Within Boltzmann equation in the hybrid HSE06, stannite Cu2HgGeS4 (space group I-42m) is found to have a coherence fraction κ_C/κ_L at 300 K (HSE06, BTE) of 6.00 %, a highest-to-lowest directional ratio of lattice thermal conductivity κ_l at 300 K obtained by solving the BTE with HSE06 of 1.58, a lowest directional lattice thermal conductivity at 300 K from the Boltzmann transport equation with HSE06 of 1.50 W/(m K), an average phonon broadening relative to mode frequency at 300 K from the BTE with the HSE06 hybrid functional of 3.60 % and a HSE06 lattice thermal conductivity κ_lat at 300 K, averaged over x, y and z of 2.1 W/(m K). CaZr(AsO₄)₂ (space group #119) was studied in Boltzmann equation in the hybrid HSE06, where its coherence fraction κ_C/κ_L at 300 K (HSE06, BTE) equals 4.33 %, its highest-to-lowest directional ratio of lattice thermal conductivity κ_l at 300 K obtained by solving the BTE with HSE06 equals 1.49, its lowest directional lattice thermal conductivity at 300 K from the Boltzmann transport equation with HSE06 equals 7.29 W/(m K), its average phonon broadening relative to mode frequency at 300 K from the BTE with the HSE06 hybrid functional equals 1.58 %, its direction-averaged lattice thermal conductivity κ_lat at 300 K from the HSE06 phonon BTE equals 8.49 W/(m K) and its directionally averaged HSE06 κ_L at 300 K with 20 nm grains equals 3.9 W/(m K). brownmillerite-type Sr₂In₂O₅ was studied in Boltzmann equation in the hybrid HSE06, where its coherence fraction κ_C/κ_L at 300 K (HSE06, BTE) equals 21.03 %, its highest-to-lowest directional ratio of lattice thermal conductivity κ_l at 300 K obtained by solving the BTE with HSE06 equals 1.13, its lowest directional lattice thermal conductivity at 300 K from the Boltzmann transport equation with HSE06 equals 2.16 W/(m K), its average phonon broadening relative to mode frequency at 300 K from the BTE with the HSE06 hybrid functional equals 4.37 % and its HSE06 lattice thermal conductivity κ_lat at 300 K, averaged over x, y and z equals 2.3 W/(m K). GaCrF₆ (space group #74) was studied in Boltzmann equation in the hybrid HSE06, where its coherence fraction κ_C/κ_L at 300 K (HSE06, BTE) equals 5.35 % and its average phonon broadening relative to mode frequency at 300 K from the BTE with the HSE06 hybrid functional equals 1.67 %. Within Boltzmann equation in the hybrid HSE06, TlBaLaSi₃O₉ (space group #9) is found to have a coherence fraction κ_C/κ_L at 300 K (HSE06, BTE) of 35.04 %, a highest-to-lowest directional ratio of lattice thermal conductivity κ_l at 300 K obtained by solving the BTE with HSE06 of 1.36, a lowest directional lattice thermal conductivity at 300 K from the Boltzmann transport equation with HSE06 of 0.67 W/(m K), a mean relative phonon linewidth at 300 K (HSE06) of 3.8 % and a direction-averaged lattice thermal conductivity κ_lat at 300 K from the HSE06 phonon BTE of 0.75 W/(m K). Ni(ClO₃)₂ (space group #14) was studied in Boltzmann equation in the hybrid HSE06, where its coherence fraction κ_C/κ_L at 300 K (HSE06, BTE) equals 15.00 % and its average phonon broadening relative to mode frequency at 300 K from the BTE with the HSE06 hybrid functional equals 3.80 %. Within Boltzmann equation in the hybrid HSE06, MgBeS2 (space group Pca21) is found to have a coherence fraction κ_C/κ_L at 300 K (HSE06, BTE) of 2.72 %, a highest-to-lowest directional ratio of lattice thermal conductivity κ_l at 300 K obtained by solving the BTE with HSE06 of 1.20, a phonon thermal conductivity κ_ph at 300 K in the direction of poorest heat conduction, calculated with HSE06 of 15.5 W/(m K), an average phonon broadening relative to mode frequency at 300 K from the BTE with the HSE06 hybrid functional of 0.62 % and a direction-averaged lattice thermal conductivity κ_lat at 300 K from the HSE06 phonon BTE of 16.67 W/(m K). Ba₂CuO₃ (space group #71) was studied in Boltzmann equation in the hybrid HSE06, where its coherence fraction κ_C/κ_L at 300 K (HSE06, BTE) equals 4.46 % and its mean relative phonon linewidth at 300 K (HSE06) equals 3.3 %.